Computed values

## NaLiTeCl6 (space group P-31c, no. 163)
r²SCAN shifted to the HSE06 gap with spin–orbit coupling results
static index of refraction (electronic only): 2.05
optical permittivity ε_opt: 4.21
real part of the complex refractive index at 589 nm: 2.17
Δn (long-wavelength limit): 0.032
birefringence Δn at 589 nm: 0.037
Abbe value: 11

## Ca2Pd3AuAl4 (space group P-4m2, no. 115)
DFT-r2SCAN results
Ca 3d PDOS at EF (states/eV/Ca atom): 0.46
Pd 4d PDOS at EF (states/eV/Pd atom): 0.20
Au 5d PDOS at EF (states/eV/Au atom): 0.11
Al 3p PDOS at EF (states/eV/Al atom): 0.58

## VNi15Sn4 (space group P4/mmm)
DFT-r2SCAN results
electron occupation of the 5p subshell per tin atom: 3.0
normalized first moment of the occupied Sn 5p projected density of states about EF: -4.71 eV

## Ti3Pt3Al2 (space group P6_3/mcm, no. 193)
DFT-r2SCAN results
unscreened plasma energy of the conduction electrons: 2.71 eV
energy of the lowest plasmon mode: 16.62 eV
Q_LSP (−ε′/ε″) at 633 nm: 0.05
solar absorptivity of the opaque material: 41 %
fraction of daylight transmitted by a 10-nm-thick film: 20 %
width of the hyperbolic region: 0.00 eV

## Ti2CrNi (space group Fm-3m, no. 225)
DFT-r2SCAN results
D(EF): 0.51 per eV per atom

## InCr3Te3 (space group P63/m)
DFT-r2SCAN results
average on-site plus induced spin moment μs per Cr: 3.53 μB

## La3Pt4Sn4 (space group Immm, no. 71)
DFT-r2SCAN results
ωp: 3.46 eV
root mean square (RMS) electron velocity on the Fermi surface: 4.47 ×10⁵ m/s
ρλ: 19.3 ×10⁻¹⁶ Ω m²
ħω_p,min: 2.59 eV
highest plasma frequency ωp in any direction: 4.02 eV
resistivity scaling figure of merit ρλ for the best axis: 13.4 ×10⁻¹⁶ Ω m²

## RuBi4I2 (space group I4/m, no. 87)
r²SCAN+rVV10 results
hole effective mass along c: 1.2 m0

## Mg3NiGa3 (space group C2/m)
DFT-r2SCAN results
electron occupation of the 3d subshell per nickel atom: 9.0
normalized first moment of the occupied Ni 3d projected density of states about EF: -1.94 eV
electron occupation of the 4s subshell per gallium atom: 1.4
normalized first moment of the occupied Ga 4s projected density of states about EF: -6.44 eV
electron occupation of the 4p subshell per gallium atom: 2.9
normalized first moment of the occupied Ga 4p projected density of states about EF: -2.84 eV

## Y8CoAg2 (space group Cm, no. 8)
DFT-r2SCAN results
magnetic moment: 0.1 μB/atom

## V3Ni2N (space group P4_132, no. 213)
DFT-r2SCAN results
E_form: -0.6 eV atom⁻¹

## HfPdAg (space group I4mm, no. 107)
DFT-r2SCAN results
first-neighbor distance r(Hf–Pd): 2.79 Å
first-neighbor distance r(Hf–Ag): 2.84 Å